Relaxed structures from a DFT study of P on Ge's site next to interstitial O in SiGe (F-43m); an ordered alloy

They can include metastable forms, forms that only their symmetry keeps from distorting, and reference structures, such as a clean host or a free molecule. Many lattices were held, and may come from another functional. Learned potentials proposed many of the starting structures, and made any amorphous part.

A supercell with the defect (107 Ge, 1 O, 1 P and 108 Si atoms, net moment 1 μB), relaxed in HSE06:
217
Lattice="-0.0001 0 -16.6403 16.6402 0 0.0001 0 -16.6402 0" pbc="T T T"
Ge 0.004 -16.635 -16.635
Ge 8.342 -13.899 -16.624
Ge 13.925 -13.808 -16.624
Ge 0.024 -11.07 -16.637
Ge 11.097 -11.09 -16.637
O 11.814 -16.215 -15.916
Si 6.917 -15.259 -15.256
Si 4.162 -12.479 -15.252
Si 6.936 -9.71 -15.254
Si 4.15 -6.939 -15.252
Si 9.704 -6.934 -15.256
Si 15.248 -6.92 -15.255
Si 1.381 -4.154 -15.253
Si 12.466 -4.154 -15.268
Si 9.604 -1.457 -15.303
Si 4.152 -1.391 -15.251
Si 1.392 -15.249 -15.248
Si 9.725 -12.486 -15.249
Si 15.297 -12.439 -15.229
Si 1.398 -9.689 -15.246
Si 12.484 -9.702 -15.25
Si 6.899 -4.192 -15.248
Si 15.239 -1.356 -15.247
Si 12.666 -15.093 -15.068
Ge 8.327 -16.629 -13.889
Ge 5.543 -13.866 -13.864
Ge 2.789 -11.079 -13.864
Ge 8.324 -11.102 -13.872
Ge 13.88 -11.07 -13.854
Ge 0.003 -8.299 -13.867
Ge 5.553 -8.316 -13.87
Ge 11.093 -8.316 -13.867
Ge 2.772 -5.539 -13.869
Ge 8.321 -5.544 -13.87
Ge 13.859 -5.53 -13.875
Ge 5.542 -2.773 -13.868
Ge 16.625 -2.764 -13.876
Ge 11.093 -2.737 -13.904
Ge 2.775 0.001 -13.864
Ge 13.966 -16.595 -13.768
Ge 0.029 -13.849 -13.849
Ge 11.113 -13.806 -13.808
Si 4.162 -15.254 -12.477
Si 9.725 -15.252 -12.487
Si 1.41 -12.463 -12.465
Si 6.936 -12.483 -12.482
Si 4.173 -9.699 -12.475
Si 9.709 -9.709 -12.482
Si 15.263 -9.685 -12.47
Si 1.389 -6.921 -12.477
Si 6.938 -6.931 -12.481
Si 12.478 -6.92 -12.486
Si 4.16 -4.158 -12.479
Si 15.248 -4.151 -12.486
Si 9.712 -4.135 -12.507
Si 1.384 -1.386 -12.482
Si 6.94 -1.382 -12.496
Si 12.486 -1.356 -12.495
Si 15.33 -15.218 -12.404
Si 12.506 -12.437 -12.435
Ge 11.099 -16.635 -11.089
Ge 2.789 -13.864 -11.08
Ge 8.321 -13.877 -11.104
Ge 13.884 -13.849 -11.064
Ge 0.008 -11.078 -11.085
Ge 5.557 -11.092 -11.09
Ge 11.096 -11.07 -11.069
Ge 2.776 -8.314 -11.094
Ge 8.322 -8.322 -11.096
Ge 13.866 -8.299 -11.09
Ge 5.548 -5.547 -11.096
Ge 11.091 -5.529 -11.107
Ge 16.638 -5.532 -11.095
Ge 2.771 -2.773 -11.097
Ge 8.323 -2.766 -11.111
Ge 13.857 -2.763 -11.109
Ge 0.042 -0.001 -11.051
Ge 5.549 -0.003 -11.096
Si 6.934 -15.256 -9.709
Si 1.416 -15.248 -9.678
Si 12.486 -15.248 -9.701
Si 4.173 -12.477 -9.698
Si 9.707 -12.485 -9.71
Si 15.268 -12.463 -9.683
Si 1.394 -9.698 -9.7
Si 6.94 -9.707 -9.704
Si 12.487 -9.689 -9.695
Si 4.162 -6.932 -9.706
Si 9.712 -6.931 -9.719
Si 15.256 -6.921 -9.705
Si 1.387 -4.156 -9.707
Si 6.936 -4.158 -9.72
Si 12.481 -4.154 -9.713
Si 4.157 -1.385 -9.711
Si 9.707 -1.386 -9.711
Si 15.251 -1.386 -9.709
Ge 0.013 -13.864 -8.304
Ge 5.557 -13.871 -8.314
Ge 11.095 -13.865 -8.318
Ge 2.778 -11.093 -8.316
Ge 8.323 -11.101 -8.319
Ge 13.869 -11.079 -8.305
Ge 0 -8.314 -8.318
Ge 5.547 -8.323 -8.322
Ge 11.089 -8.318 -8.319
Ge 8.316 -5.554 -8.338
Ge 2.771 -5.547 -8.322
Ge 13.865 -5.539 -8.322
Ge 5.539 -2.779 -8.338
Ge 11.092 -2.774 -8.327
Ge 16.637 -2.773 -8.322
Ge 2.79 -0.006 -8.304
Ge 8.32 -0.002 -8.325
Ge 13.87 0.001 -8.319
Si 9.702 -4.169 -6.952
Si 6.924 -1.393 -6.953
Si 4.167 -15.254 -6.927
Si 9.707 -15.257 -6.938
Si 15.257 -15.254 -6.931
Si 1.396 -12.477 -6.92
Si 6.941 -12.486 -6.927
Si 12.481 -12.479 -6.931
Si 4.163 -9.708 -6.93
Si 9.713 -9.72 -6.93
Si 15.258 -9.699 -6.92
Si 1.387 -6.932 -6.931
Si 6.935 -6.939 -6.937
Si 12.482 -6.939 -6.943
Si 4.155 -4.16 -6.938
Si 15.254 -4.158 -6.933
Si 1.382 -1.385 -6.936
Si 12.482 -1.391 -6.941
Ge 8.316 -8.34 -5.551
Ge 5.538 -5.556 -5.555
Ge 11.084 -5.566 -5.57
Ge 2.756 -2.779 -5.554
Ge 8.303 -2.788 -5.574
Ge 13.866 -2.773 -5.551
Ge 5.539 -0.017 -5.555
Ge 11.09 -0.012 -5.562
Ge 2.779 -13.871 -5.537
Ge 8.324 -13.882 -5.543
Ge 13.869 -13.866 -5.55
Ge 0.003 -11.092 -5.536
Ge 5.549 -11.103 -5.545
Ge 11.093 -11.111 -5.532
Ge 2.772 -8.322 -5.546
Ge 13.863 -8.316 -5.541
Ge 16.637 -5.547 -5.546
Ge 16.638 -0.002 -5.544
Si 1.385 -15.256 -4.159
Si 6.918 -15.26 -4.176
Si 12.478 -15.259 -4.176
Si 4.166 -12.486 -4.152
Si 15.252 -12.483 -4.157
Si 1.389 -9.707 -4.154
Si 6.937 -9.724 -4.156
Si 12.479 -9.71 -4.158
Si 4.157 -6.939 -4.158
Si 9.702 -6.949 -4.171
Si 15.253 -6.932 -4.155
Si 1.374 -4.158 -4.158
Si 6.924 -4.167 -4.17
Si 12.486 -4.191 -4.194
Si 4.141 -1.393 -4.169
Si 9.689 -1.407 -4.192
Si 15.238 -1.382 -4.153
Si 9.712 -12.51 -4.14
Ge 13.845 -16.629 -2.766
Ge 5.551 -13.881 -2.769
Ge 11.11 -13.899 -2.752
Ge 16.631 -13.876 -2.772
Ge 2.774 -11.101 -2.771
Ge 8.328 -11.113 -2.766
Ge 13.862 -11.102 -2.77
Ge 5.542 -8.34 -2.777
Ge 11.092 -8.322 -2.775
Ge 16.637 -8.322 -2.771
Ge 2.755 -5.554 -2.778
Ge 8.303 -5.569 -2.791
Ge 13.864 -5.544 -2.772
Ge 5.52 -2.788 -2.79
Ge 11.055 -2.836 -2.845
Ge 16.623 -2.766 -2.77
Ge 2.769 -0.002 -2.774
Ge 8.282 -0.043 -2.812
Si 12.431 -1.456 -1.488
Si 4.155 -15.256 -1.386
Si 9.667 -15.308 -1.427
Si 15.248 -15.252 -1.37
Si 1.384 -12.484 -1.386
Si 6.954 -12.51 -1.381
Si 12.484 -12.486 -1.369
Si 4.163 -9.72 -1.381
Si 9.707 -9.709 -1.386
Si 15.251 -9.709 -1.384
Si 1.375 -6.931 -1.381
Si 6.923 -6.949 -1.392
Si 12.478 -6.934 -1.389
Si 4.141 -4.169 -1.391
Si 9.684 -4.182 -1.41
Si 15.227 -4.135 -1.382
Si 1.382 -1.386 -1.387
Si 6.901 -1.406 -1.404
P 10.816 -0.31 -0.276
Ge 2.775 -13.865 0.002
Ge 5.562 -11.111 0
Ge 2.774 -8.318 -0.005
Ge 8.318 -8.322 -0.002
Ge 13.867 -8.316 0
Ge 5.524 -5.566 -0.009
Ge 11.08 -5.549 -0.013
Ge 16.627 -5.529 -0.002
Ge 2.766 -2.774 -0.002
Ge 8.248 -2.837 -0.039
Ge 13.83 -2.737 0
Ge 5.532 -0.011 -0.004
